DFT results

Within r²SCAN+rVV10, a top Sc atom (originally bonded to 5 F) carrying 2 OiPr (the surface has 2 F fewer) on fivefold site on the (100) surface of ScF3 (in-plane supercell area: 1.62 nm2) (remark: a state may be metastable; includes a rearrangement of the surface) is found to have a Bader atomic charge of Sc of 2.23 e, a total Bader charge of the ligands of -1.29 e, a Sc atom outward displacement of 0.06 Å, a shortest scandium–surface bond length of 2.02 Å and a number of bonds still linking the Sc atom to the surface of 4. A gallium–titanium defect pair (Ga_Hf–Ti_Hf) in ordered Hf0.5Zr0.5O2 in #7 (polar orthorhombic phase, Hf and Zr in alternate (001) planes, charge 0, spin 1/2, about C1 symmetry, nucleus: O with 1 Ti at 1.85 Å and 1 Zr at 2.18 Å, with the most spin) was studied in HSE06 (remark: a lower, rearranged state exists), where its smallest-magnitude principal value of the ¹⁷O hyperfine tensor equals 30.1 MHz, its ¹⁷O A-tensor eigenvalue of intermediate magnitude equals 32.9 MHz, its largest-magnitude principal value of the ¹⁷O hyperfine tensor equals -213 MHz and its A_iso^core(¹⁷O) equals 72.2 MHz. The reaction Mg-O + NH3 → Mg-NH2 + H-O of one molecule with one Mg-O bond in CaMgSi2O6 in non-crystalline form (typical site, 1.99 Å Mg–O bond between the attacked Mg (bonded to 5 O) and the leaving O (bonded to 1 Si, 1 Mg and 1 Ca, at 101° and 114° to the bond)) was studied in PBE0-D3(BJ) on r²SCAN+rVV10 geometries (remark: the same calculation in r2SCAN+rVV10 missed its lab check on reaction energies; a learned potential made the glass; other bonds change too; the search is unsure in glasses with a metal; the product is barely a minimum), where its ΔE_rxn (vs. free molecule + empty glass, negative = favourable) equals 1.75 eV. Within r²SCAN+rVV10, a loss peak (mostly the bend of NH bonded to two Si) in the infrared difference spectrum (after less before, reacting groups only, field normal to the surface, 20 cm-1 line width) of the step N-H* + MoCl5 → N-MoCl4* + HCl on β-Si3N4(0001) with 6.0 NH2 and 6.0 NH per nm² (1.5 nm² cell) (remark: not checked against measurements; other bonds also changed, which the equation doesn't show; the product may have lower forms) is found to have a loss of infrared intensity per cell, expressed as that of a single line of equal height of 28 km/mol. Within ωB97X-D3(BJ), the gas-phase protolysis V(N(CH3)2)4 + HCOOH → V(N(CH3)2)3(HCOO) + HN(CH3)2 is found to have a length of the new vanadium–oxygen bond in the first reaction product of 2.01 Å, a V–O Mayer bond order in the first product (new bond) of 0.94, a Hirshfeld charge of V in the first product of 0.44 e, a new H–N bond length in the second product of 1.01 Å and a Mayer bond order of the new H-N bond in the second product of 0.98. Within r²SCAN, zinc blende Al0.67Sc0.33N with Hf on 2.08% of the cation sites and C on 2.08% of the anion sites (stress-free, one quasi-random Al31Sc16HfCN47 cell) (remark: not checked against measurements) is found to have an a-axis length of 4.554 Å. Within HSE06, near-interface Si dangling bond (back bonds: 2 Si, 1 O) in HfSiO4 on Si(001) (0.7 Å into the Si from interface 1, the upper (001) face of Si against HfSiO4, total charge 0, reaction: Si• + H2O → Si-OH + H) (remark: one path at one site in one model; the start was held apart, and is no minimum; the released atom ends up bonded, not free; the path dips below its start; not checked against measurements) is found to have an EIS − E(DB⁰) − E(H2O, gas) of 0.18 eV. the aqueous oxidation of the Ge-Ge bond of Ge(OGeH3)3-GeH3 (a cluster model of germanium under its native oxide) by peracetic acid (3 more waters included explicitly, 1 mol dm⁻³ etchant, oxidation proceeds stepwise) was studied in ωB97M-V/SMD//B3LYP-D4 (remark: this method missed its lab check; a structure keeps a stray imaginary mode; the vibrations don't confirm a saddle), where its electronic energy of the first saddle point (Ge–O bond making with 2 H transfers) relative to the separated-reactant asymptote equals 17.7 kJ/mol. A titanium substitutional on yttrium (Ti_Y) in cubic yttrium oxide in #206 (on Y bonded to 6 O at 2.28 Å on average, magnetization 1 μB per cell at charge 0 and 2 μB per cell at charge -1) was studied in r²SCAN + one-dimensional multiphonon theory with HSE06 coupling (remark: from an extrapolated curve; other routes probably dominate; such values missed their lab check badly, and real capture can be far faster), where its σn(T = 300 K) for direct multiphonon capture of an electron at a defect of charge 0 equals 1.6e-20 cm². The etch step (*O)3Si(OCH3) + HCl(g) → (*O)2SiCl(OCH3) + *OH (HCl breaking the Si-O back bond) on α-cristobalite SiO2(101) with 4.9 OCH3 per nm² (1.63 nm² cell) was studied in r²SCAN+rVV10, where its Δμz per cell (surface with adsorbed products − initial surface, z pointing out of the surface) equals 0.01 e Å. Within HSE06 on r²SCAN geometries, heavily doped SiGe (F-43m) with 3.12% substitution of Si by Mg ([Mg] = 7.3×10²⁰ cm⁻³) (ordered alloy, neutral dopants in a periodic supercell, undoped r2SCAN lattice parameters, without SOC) (remark: not checked against measurements; its carriers are neither clearly free nor bound; the valence band edge is ill-defined) is found to have a doping-induced energy shift of the lowest VBM sublevel, minority spin of -0.440 eV, a spectral weight of the lowest-energy component of the split valence band maximum in the minority-spin channel of 38 %, an energy shift on doping of the second-lowest component of the split valence band maximum in the minority-spin channel of 0.517 eV and a host VBM character of the second-lowest VBM-derived minority-spin level of 60 %. An O atom (bonded to 2 In and 1 Ga; 3.45 Å from the defect) at an O vacancy holding one H (charge +1; as H on metal; the missing O was bonded to 2 In and 2 Ga; nearest metals Ga at 1.9 Å, Ga at 2.4 Å, In at 2.4 Å, In at 2.8 Å and In at 3.4 Å) in amorphous indium gallium zinc oxide with an atomic ratio of In:Ga:Zn = 2:3:1 was studied in HSE06 on r²SCAN geometries (remark: such values missed their lab check; a learned potential made the glass), where its ¹⁷O quadrupolar coupling constant C_Q equals 4.83 MHz. the gas-phase ligand exchange Sn(CH3)4 + SiH3N(CH3)2 → Sn(N(CH3)2)(CH3)3 + SiH3CH3 was studied in ωB97M-V//ωB97X-D3(BJ) (remark: not checked against measurements), where its activation enthalpy at 298 K relative to the separated reactants on the singlet surface equals 158.7 kJ/mol. Within r²SCAN+rVV10, m-Hf0.5Zr0.5O2 (space group P21/c) with substitutional Sc at 3.12% of cation sites and H at 1.56% of anion sites (fully relaxed, single Zr16Hf15ScO63H SQS) is found to have an effective coordination of Sc atoms of 6.8, an average bond length of Sc of 2.148 Å, an effective coordination of Hf atoms of 6.7, an average bond length of Hf of 2.126 Å, an effective coordination of Zr atoms of 6.7 and an average bond length of Zr of 2.139 Å. the reaction Ni(CH2CHCH2)(Cp)* → Ni(cyclo[CCHCHCHCH])(CH2CHCH2)* + H* on Si-terminated NiSi2(111) precovered with 7.8 Cl per nm² (periodic surface cell of 1.15 square nanometres) was studied in harmonic transition-state theory on r²SCAN+rVV10//rev-vdW-DF2 (remark: the same calculation in rev-vdW-DF2 missed its lab check on clean surfaces' barriers; the surface itself rearranges; the layer rearranges into a higher form than its reference, and a lower one may exist; a lower path may have been missed; may be too fast, as any rise to the separated fragments isn't counted), where its log10 kf(200 °C) in s⁻¹ equals -11.6, its log10 kf(300 °C) in s⁻¹ equals -7.6, its log10 kf(400 °C) in s⁻¹ equals -4.8 and its log₁₀ of the reaction probability per gas-surface collision at 300 °C, without blocking by the layer equals -18.6. Within r²SCAN+rVV10, the reaction Si-O + H2S → Si-SH + H-O of one molecule with one Si-O bond in low-k organosilicate glass (SiCOH) with a 1:1 CH3:Si ratio (Si22C22O33H66 supercell) (one bond chosen as representative, 1.61 Å long, coordination 3 O + 1 C at the attacked Si and 2 Si at the leaving O, angle at that O 149°) (remark: not checked against measurements; the glass is a bond-switching model) is found to have a reactant complex energy with respect to the isolated molecule and the empty glass of -0.42 eV. Within r²SCAN + defect scattering theory, an added S atom in NiSi in Pnma (having taken the site of one Ni, which it pushed off) (remark: not checked against measurements; a host atom left its site as it relaxed; another form may be the real one; another form has nearly the same energy) is found to have a Δρ0,avg/c in the dilute limit of 36.2 μΩ cm per at.%, a residual resistivity increase per at.% of defects along [100], dilute limit of 31.1 μΩ cm per at.%, a dρ_0,b/dc (c → 0) of 33.6 μΩ cm per at.% and a dilute-limit defect resistivity per at.% for current along c of 44.0 μΩ cm per at.%. Within r²SCAN with half a core hole, an O atom (neighbours Ga at 1.83 Å (which has 4 O), Zn at 1.93 Å (5 O), In at 2.25 Å (6 O)) in amorphous indium gallium zinc oxide with an atomic ratio of In:Ga:Zn = 2:1:1 (quenched sample no. 8, free of defects, convolved with a 1 eV broadening function, energies calibrated on the observed peak of ZnO) (remark: not checked against measurements; a learned potential made the glass) is found to have a peak absorption cross section at the oxygen K edge (1st peak out of 2) of 1.25 Mb and a X-ray absorption cross-section σ at the 2nd of 2 O K-edge peaks of 0.58 Mb. Within rev-vdW-DF2, SiH4 adsorbed on the N(CH3)2-precovered Si-terminated TaSi2(10-12) surface (3.9 N(CH3)2/nm²) (periodic surface cell of 1.53 square nanometres) (remark: the layer rearranges into a higher form than its reference, and a lower one may exist) is found to have a d_min(Si_ads-Si_surf) of 2.61 Å, a smallest bond length between Si of the adsorbate and Ta of the surface of 2.65 Å, a smallest bond length between H of the adsorbate and Ta of the surface of 1.86 Å and a longest intra-adsorbate Si-H bond length of 1.77 Å. Within harmonic transition-state theory on optB88-vdW//rev-vdW-DF2, the loss of one H atom from adsorbed CH3OH to the Ir(100) surface, leaving CH3O* and H* (remark: the same calculation in rev-vdW-DF2 missed its lab check on barriers) is found to have a log10 kf(200 °C) in s⁻¹ of 8.6, a log10 kf(300 °C) in s⁻¹ of 9.2, a log10 kf(400 °C) in s⁻¹ of 9.7, a log10 kb (s⁻¹ per site, unit coverages) at 300 °C of 5.0 and a log10 of the reaction probability per gas-surface collision at 300 °C of -0.7. Within r²SCAN+rVV10, the band of the C-H stretch of CH3 bonded to two Mo and Pt (the 2nd highest in wavenumber of 3 such; one mode per cell) at the reacting site after the step Pt(MeCp)Me3 → Pt(MeCp)Me2* + Me* on clean Mo(110) surface (slab model with a cell area of 1.1 nm²) (remark: not checked against measurements; other bonds also changed, which the equation doesn't show; the product may have lower forms) is found to have an out-of-plane IR intensity per cell of 0.4 km/mol. Within HISS, a fluorine–tungsten defect pair (F_O–W_In) in InGaZnO4 (IGZO) in #10 (ordered cation arrangement, In site coordinated by 6 O (mean bond 2.19 Å), O site coordinated by 1 Ga + 3 In (mean bond 2.15 Å), magnetization 1 μB in the +3 charge state and 2 μB in the +2 charge state) (remark: the pair isn't bound at some charges; such values missed their lab check) is found to have a reorganization energy in charge state +3, from the optimized geometry of charge state +2 of 1.17 eV, a Huang–Rhys factor for lattice relaxation after the charge-state change +2 → +3, evaluated in charge state +3 of 43, an effective phonon energy ħΩ in charge state +3, along the +3/+2 configuration coordinate of 23 meV, a reorganization energy in charge state +2, from the optimized geometry of charge state +3 of 1.26 eV, a Huang–Rhys factor for lattice relaxation after the charge-state change +3 → +2, evaluated in charge state +2 of 46 and an effective phonon energy ħΩ in charge state +2, along the +3/+2 configuration coordinate of 24 meV. A surface O atom (bonded to H and Hf, and to Ta of the adsorbate; 0.1 Å above the adsorbate-free surface's top heavy atom) beside the adsorbed product of the step O-H* + Ta(NMe2)5 → O-Ta(NMe2)4* + HNMe2 on (-111)-oriented monoclinic HfO2 after surface hydroxylation (2.3 × 10¹⁴ terminal and 2.3 × 10¹⁴ bridging OH groups/cm²) (adsorption density 0.76 nm⁻²) was studied in r²SCAN on r²SCAN+rVV10 geometries (remark: the product may have lower forms), where its Bader charge on O in the ground state equals -1.30 e and its Bader charge on core-ionised O, counting the hole's positive charge equals -0.83 e. an O vacancy holding one H in amorphous In-Y oxide (In:Y = 5:1) (Fermi level at the conduction band minimum, against ½O2 and ½H2) was studied in HSE06 (relaxed in HSE06) (remark: a learned potential made the glass; not checked against measurements; some of its traps are shallow in r2SCAN, and may ionise in a larger cell), where its site-to-site standard deviation of the formation energy in charge state -1 equals 0.38 eV. diffusion of the pair of substitutional In and a vacancy on Al sites along the Σ3 (112)[1-10] symmetric tilt grain boundary in L12 Al3Sc was studied in RPBE (remark: not checked against measurements), where its E_seg relative to the same defect in bulk Al3Sc (negative = bound) equals -0.36 eV. A titanium–vacancy defect pair (Ti_Hf–V_Si) in hafnon (hafnium silicate) (charge -3, spin 1/2, about Cs symmetry, nucleus: Si with 4 O at 1.62 to 1.63 Å, 3.72 Å from the atom with the most spin) was studied in DD-PBE0 on HSE06 geometries (remark: the isotropic part lacks core polarization), where its ²⁹Si Fermi contact term equals -26.6 MHz and its anisotropic ²⁹Si hyperfine constant b (A∥ = a + 2b) equals -2.88 MHz. Within transition-state theory on r²SCAN+rVV10, the etch step *AsH + HCl(g) → Cl (on 1 Ga) + *AsH-H (HCl splitting its H-Cl bond; once the site has reacted with 1 HCl) on clean (110) facet of GaAs (lateral cell size: 1.35 nm²) (remark: not checked against measurements; a barrierless path may exist) is found to have a base-10 logarithm of the reaction rate in s⁻¹ per unoccupied site, starting from the gaseous reactant at 1 Torr and 250 °C of 2.4, a base-10 logarithm of the reaction rate in s⁻¹ per unoccupied site, starting from the gaseous reactant at 1 Torr and 600 °C of 2.7, a log10(k/s⁻¹) for barrier crossing from the adsorbed state at 25 °C of -0.7, a log10(k/s⁻¹) for barrier crossing from the adsorbed state at 250 °C of 5.3 and a log10(k/s⁻¹) for barrier crossing from the adsorbed state at 600 °C of 8.5. Within harmonic transition-state theory on optB88-vdW//rev-vdW-DF2, SiH2Cl2* → SiH2Cl* + Cl* on Ru/Si-terminated RuSi(110) (CsCl-type) with 7.2 Cl per nm² already adsorbed (periodic surface cell of 0.97 square nanometres) (remark: the same calculation in rev-vdW-DF2 missed its lab check on clean surfaces' barriers; the layer rearranges into a higher form than its reference, and a lower one may exist; the saddle has no imaginary mode on a rigid slab; the surface itself rearranges; the saddle is mainly another motion than the bond's breaking) is found to have a log10 kf(200 °C) in s⁻¹ of 6.0, a log10 kf(300 °C) in s⁻¹ of 7.2 and a log10 kf(400 °C) in s⁻¹ of 8.1. Within optB88-vdW//rev-vdW-DF2, SiH2I adsorbed on Si-terminated CoSi2(111) precovered with 3.4 (EtCp) per nm² (periodic surface cell of 1.49 square nanometres) (remark: the same calculation in rev-vdW-DF2 missed its lab check on clean surfaces; the layer rearranges into a higher form than its reference, and a lower one may exist; the layer has a lower arrangement that the search missed) is found to have a formation energy E_f with respect to gaseous SiH4, HI and H2 of -1.54 eV. Within r²SCAN, an O atom (neighbours Ga at 1.83 Å (which has 4 O), Ga at 1.88 Å (4 O), Ga at 2.02 Å (4 O); H at 2.23 Å; 2.1 Å from the defect) at an O vacancy holding one H (charge +1; as H on metal; the missing O was bonded to 3 Ga; nearest metals Ga at 1.7 Å, Ga at 1.9 Å, Ga at 2.3 Å, Ga at 3.0 Å and Ga at 3.7 Å) in amorphous Ga2O3 (remark: not checked against measurements; a learned potential made the glass; without the cell's charged background, about 0.2 eV higher per unit of positive charge; with the core hole its sign may differ) is found to have an initial-state O 1s core-level binding energy shift relative to the O average in the defect-free film of 0.32 eV and a defect-induced initial-state shift in the O 1s binding energy of the same atom of 0.87 eV. CoCl2* → CoCl* + Cl* on Co-precovered Co/Si-terminated CoSi(100) (20.5 Co/nm²) (periodic surface cell of 1.17 square nanometres) was studied in RPBE//rev-vdW-DF2 (remark: this method puts whole depositions too far uphill; it may split as it lands), where its reaction energy with each species adsorbed separately equals -0.14 eV. Within RPBE//rev-vdW-DF2, the reaction RhCl2* → RhCl* + Cl* on Al/Rh-terminated RhAl(110) precovered with 7.9 CH per nm² (1.01 nm² cell) (remark: the surface itself rearranges; the barrier may be too high, as the path starts above the reactants' lowest state; the saddle has no imaginary mode on a rigid slab; the layer rearranges into a higher form than its reference, and a lower one may exist; the search may have missed a lower arrangement of the layer; the barrier may be too low, as DFT didn't follow the whole path) is found to have an energy barrier for the surface reaction from the adsorbed initial state of 1.36 eV and a reverse activation barrier from the separately adsorbed products of 1.22 eV.